Q: What does r²SCAN give for ZnSbTe (No. 62)?
A: The atomic volume is 30.4 Å³/atom.